## crednerite MnCuO₂, double counting: following, kelvin: 600
PBEsol+DMFT at 600 K results
relative spectral weight of the magnetic ions at the poorer edge of that gap: 20 %

## 1:2 ordered perovskite Ta₂CoBa₃O₉
PBEsol+DMFT at 600 K results
relative spectral weight of the magnetic ions at the poorer edge of that gap: 6 %

## MgCd2Fe3O8 in C2/m, double counting: following, kelvin: 600
PBEsol+DMFT at 600 K results
relative spectral weight of the magnetic ions at the poorer edge of that gap: 8 %

## Sr2CrO3Br in P4/nmm
PBEsol+DMFT at 600 K results
relative spectral weight of the magnetic ions at the poorer edge of that gap: 76 %

## double perovskite MoMnBa₂O₆
PBEsol+DMFT at 600 K results
relative spectral weight of the magnetic ions at the poorer edge of that gap: 2 %

## NbCoI₆ in #146, double counting: following, kelvin: 600
PBEsol+DMFT at 600 K results
relative spectral weight of the magnetic ions at the poorer edge of that gap: 1 %

## T′-CuLa₂O₄, double counting: following, kelvin: 600
PBEsol+DMFT at 600 K results
relative spectral weight of the magnetic ions at the poorer edge of that gap: 0.0 %

## MnK₂Cl₆ in #225, double counting: following, kelvin: 600
PBEsol+DMFT at 600 K results
relative spectral weight of the magnetic ions at the poorer edge of that gap: 13 %

## La2YMn3P3O3 in Cmme
PBEsol+DMFT at 600 K results
relative spectral weight of the magnetic ions at the poorer edge of that gap: 32 %

## NiO in Fm-3m, double counting: following, kelvin: 600
PBEsol+DMFT at 600 K results
relative spectral weight of the magnetic ions at the poorer edge of that gap: 0.0 %

## RuMnLiCl₆ in #149, double counting: following, kelvin: 600
PBEsol+DMFT at 600 K results
relative spectral weight of the magnetic ions at the poorer edge of that gap: 79 %

## NiNa₄SbO₆ in #5, double counting: following, kelvin: 600
PBEsol+DMFT at 600 K results
relative spectral weight of the magnetic ions at the poorer edge of that gap: 41 %

## dolerophanite (Cu₂O₅S)
PBEsol+DMFT at 600 K results
relative spectral weight of the magnetic ions at the poorer edge of that gap: 57 %

## ZrFeO₃F₂ in #15, double counting: following, kelvin: 600
PBEsol+DMFT at 600 K results
relative spectral weight of the magnetic ions at the poorer edge of that gap: 43 %

## Fe₂Ca₃O₅Cl₂ in #139, double counting: following, kelvin: 600
PBEsol+DMFT at 600 K results
relative spectral weight of the magnetic ions at the poorer edge of that gap: 52 %

## MnBe₂La₂O₇ in #18, double counting: following, kelvin: 600
PBEsol+DMFT at 600 K results
relative spectral weight of the magnetic ions at the poorer edge of that gap: 60 %

## FeS in #136, double counting: following, kelvin: 600
PBEsol+DMFT at 600 K results
relative spectral weight of the magnetic ions at the poorer edge of that gap: 0.0 %

## FeCs₃Br₅ in #140
PBEsol+DMFT at 600 K results
relative spectral weight of the magnetic ions at the poorer edge of that gap: 85 %

## MnAc₂O₄ in #139, double counting: following, kelvin: 600
PBEsol+DMFT at 600 K results
relative spectral weight of the magnetic ions at the poorer edge of that gap: 0.0 %

## VTaSr₂O₆ in #12, double counting: following, kelvin: 600
PBEsol+DMFT at 600 K results
relative spectral weight of the magnetic ions at the poorer edge of that gap: 82 %

## CrLi₂O₃ in #15, double counting: following, kelvin: 600
PBEsol+DMFT at 600 K results
relative spectral weight of the magnetic ions at the poorer edge of that gap: 68 %

## LTO NiLa₂O₄
PBEsol+DMFT at 600 K results
relative spectral weight of the magnetic ions at the poorer edge of that gap: 0.0 %

## NiPS₃ in #12
PBEsol+DMFT at 600 K results
relative spectral weight of the magnetic ions at the poorer edge of that gap: 33 %

## TiCoLi₄O₆ in #12
PBEsol+DMFT at 600 K results
relative spectral weight of the magnetic ions at the poorer edge of that gap: 74 %

## Cr₃Zn₂O₈ in #166, double counting: following, kelvin: 600
PBEsol+DMFT at 600 K results
relative spectral weight of the magnetic ions at the poorer edge of that gap: 67 %

## ScFeO₂ in #166, double counting: following, kelvin: 600
PBEsol+DMFT at 600 K results
relative spectral weight of the magnetic ions at the poorer edge of that gap: 71 %

## TcNiAc₂O₆ in #13, double counting: following, kelvin: 600
PBEsol+DMFT at 600 K results
relative spectral weight of the magnetic ions at the poorer edge of that gap: 53 %

## IrNiPS₃ in #4, double counting: following, kelvin: 600
PBEsol+DMFT at 600 K results
relative spectral weight of the magnetic ions at the poorer edge of that gap: 0.0 %

## orthorhombic CuGeO₃ in #51
PBEsol+DMFT at 600 K results
relative spectral weight of the magnetic ions at the poorer edge of that gap: 0.0 %

## CrMoO4 in Cmmm
PBEsol+DMFT at 600 K results
relative spectral weight of the magnetic ions at the poorer edge of that gap: 0.0 %

## VTi₃O₈ in #65, double counting: following, kelvin: 600
PBEsol+DMFT at 600 K results
relative spectral weight of the magnetic ions at the poorer edge of that gap: 69 %

## CoBaO₃ in #15, double counting: following, kelvin: 600
PBEsol+DMFT at 600 K results
relative spectral weight of the magnetic ions at the poorer edge of that gap: 0.0 %